Calculated properties

With r2SCAN meta-GGA, we obtain for CsThSe$_{2}$F (space group P2$_{1}$/m) a band gap E$_{g}$ neglecting spin-orbit coupling (r2SCAN) of 2.97 eV. Calculations on Rb3AgNp2O9 (space group P-3m1) with r2SCAN meta-GGA yield a band gap E$_{g}$ neglecting spin-orbit coupling (r2SCAN) of 0.55 eV. With r2SCAN meta-GGA, we obtain for NaCdInF$_{6}$ (space group P4$_{2}$nm) a band gap E$_{g}$ neglecting spin-orbit coupling (r2SCAN) of 4.73 eV. With r2SCAN meta-GGA, we obtain for La2AgGaSe5 (space group Cmc21) a band gap E$_{g}$ neglecting spin-orbit coupling (r2SCAN) of 1.09 eV. Calculations on RbCaSb (space group P4/nmm) with r2SCAN meta-GGA yield a band gap E$_{g}$ neglecting spin-orbit coupling (r2SCAN) of 2.10 eV. Calculations on La$_{2}$(CN$_{2}$)$_{3}$ (space group R$\bar{3}$c) with r2SCAN meta-GGA yield a band gap E$_{g}$ neglecting spin-orbit coupling (r2SCAN) of 4.09 eV. Calculations on PbPtPuO6 (space group P-31c) with r2SCAN meta-GGA yield a band gap E$_{g}$ neglecting spin-orbit coupling (r2SCAN) of 1.10 eV. With r2SCAN meta-GGA, we obtain for C$_{12}$H$_{20}$F$_{2}$GeN$_{2}$O$_{2}$ (space group C2/c) a band gap E$_{g}$ neglecting spin-orbit coupling (r2SCAN) of 5.13 eV.